Calculated properties

- amorphous In-Ga-O with In:Ga = 1:1, Ga atom (bonded to 4 O; 3.43 Å from the defect) at an O vacancy holding two H (charge 0; as two H on metals; the missing O was bonded to 1 In and 2 Ga; nearest metals Ga at 1.9 Å, Ga at 2.0 Å, In at 2.2 Å, In at 3.5 Å and Ga at 3.7 Å): r²SCAN (remark: not checked against measurements; a learned potential made the glass; with the core hole its sign may differ) initial-state Ga 1s core-level shift (CLS) from the mean Ga binding energy in the defect-free film 0.02 eV, Ga 1s BE shift (initial state only, same atom, defective minus pristine) -0.04 eV
- gas-phase abstraction Ir(MeCp)(chd) + NH2 → Ir(cyclo[CH2CHCHCHCHCH])(MeCp) + NH3, chd: 1,3-cyclohexadiene: r2SCAN-D4//ωB97X-D3(BJ) (remark: the same calculation in ωB97M-V missed its lab check on activation energies) enthalpy barrier at 298 K with respect to the free reactants on the doublet potential energy surface -8.4 kJ mol⁻¹
- fluorinated MgO(111), with 13.1 bridging F per nm², after replacing 4.4 O per nm² by 2 F each, 0.92 nm² cell: HSE06//r2SCAN+rVV10 (remark: a rebuilt layer, which a real surface needn't reach) HOMO level of the slab's upper half relative to vacuum -9.01 eV, lowest unoccupied state in the upper half of the slab, referenced to the vacuum level -2.29 eV
- isolated system of one neutral cobalt atom and one neutral rubidium atom, lowest electronic state found, classical scattering by the repulsive part of the potential, by centre-of-mass energy: scalar-relativistic r2SCAN (remark: not checked against measurements) transport cross section at 100 eV 3.68 Å², transport cross section at 300 eV 2.35 Å², transport cross section at 1000 eV 1.33 Å², transport cross section at 3000 eV 0.677 Å²
- loss of one H atom from adsorbed CH2C to the surface, forming CHC* and H*, on Al-terminated Al3Ti(110): optB88-vdW//rev-vdW-DF2 (remark: not checked against measurements) ΔE_rxn (species adsorbed separately) 0.52 eV
- low-density amorphous InGaZnO4 (5.53 g/cm³), Ga atom (bonded to 5 O; 3.77 Å from the defect) at interstitial H (charge -1; as H on metal; nearest metals In at 1.9 Å, In at 2.0 Å, Zn at 2.2 Å, Ga at 3.2 Å and Zn at 3.3 Å): r²SCAN (remark: such values missed their lab check; a learned potential made the glass; usually not the lowest form at this charge) ⁷¹Ga quadrupole coupling constant (C_Q) -21.6 MHz, asymmetry parameter of the nuclear quadrupole interaction 0.55
- amorphous HfO2 surface with an OH density of 6.7 nm⁻², full inhibitor layer of pinacolborane (bound by HBpin + H* → BC6H12O2* + H2), 1.19 nm² cell, 3.3 molecules per nm²: r2SCAN+rVV10 (remark: one patch of a glass that a learned potential made; sensitive to the site; the full layer is bonded otherwise than a lone molecule) largest opening diameter after removal of the most weakly bound molecule 3.5 Å, van der Waals surface coverage 1, largest opening diameter 0.3 Å, average height of each molecule's highest atom above the surface 4.9 Å
- OSG (SiCOH) with one methyl group per Si atom (modeled as Si22C22O33H66), one H2O molecule, at one cell's bottleneck, centred 1.9 Å from the nearest atom of the undisturbed glass, closest contact H to H 1.97 Å, at the transition state: r2SCAN+rVV10 (remark: the glass is a bond-switching model; a lower path may be missing) harmonic vibrational frequency of the guest's highest mode with the glass atoms frozen 3840 1/cm, 2nd highest guest harmonic frequency in the frozen-host approximation 3740 1/cm, 3rd largest harmonic wavenumber of the guest species with the host immobilized 1610 1/cm, 4th highest harmonic frequency of the guest (host atoms fixed) 350 1/cm, 5th highest harmonic frequency of the guest (host atoms fixed) 250 1/cm, 6th highest harmonic frequency of the guest (host atoms fixed) 220 1/cm